First-principles data

Crystal  System  Method  Remark  Transition level above valence band of Si0.75Ge0.25 (+1/0) [eV]
interstitial H near the interface of SiO₂ on Si₀.₇₅Ge₀.₂₅(110) strained to Si  0.6 Å into the Si0.75Ge0.25 from interface 2, bonded to 1 O at charge +1, bonded to 1 Si at charge -1  TASK  one site in one model; a metastable level in HSE06; its depth differs with its charge; the same calculation in HSE06 missed its lab check  0.39